Calculated properties

Compound; Case; Functional; Remark; Result
a free-standing (111) film of 5 cation layers cut from cubic (Fm-3m) HfO2; with 2 × (O replaced by 2 F) on each face per 44 Å² cell; r2SCAN+rVV10; "not checked against measurements; the film left that phase as it relaxed, and what it became depends on the search"; "average bond length of surface F bonded to 1 cation 1.89 Å; mean net atomic charge from Bader analysis for surface fluorine bound to 1 cation -0.66 e; ⟨dM–F⟩ for surface μ_2-F 2.13 Å; average net atomic charge (Bader) of surface fluorine with 2 cation neighbors -0.75 e; ⟨dM–O⟩ for surface μ_3-O 2.09 Å; average net atomic charge (Bader) of surface oxygen with 3 cation neighbors -1.30 e"
a free-standing (-111) film of 8 cation layers cut from monoclinic (P21/c) Hf0.5Zr0.5O2; Hf and Zr in alternate planes, with 4 × (O replaced by 2 F) on each face per 44 Å² cell; r2SCAN+rVV10; not checked against measurements; "average bond length of surface F bonded to 1 cation 1.88 Å; mean net atomic charge from Bader analysis for surface fluorine bound to 1 cation -0.65 e; ⟨dM–F⟩ for surface μ_2-F 2.14 Å; average net atomic charge (Bader) of surface fluorine with 2 cation neighbors -0.73 e; ⟨dM–F⟩ for surface μ_3-F 2.27 Å; average net atomic charge (Bader) of surface fluorine with 3 cation neighbors -0.77 e"